W/a-HfO2/W metal–insulator–metal (MIM) stack with (110) electrode faces, interface number 2 | r2SCAN (remark: one small model of the interface) | areal density of W-Hf bonds from electrode to oxide: 4.4 per nm² | mean length of W-Hf bonds from electrode to oxide: 3.09 Å | areal density of W-O bonds from electrode to oxide: 13.2 per nm² | mean length of W-O bonds from electrode to oxide: 2.23 Å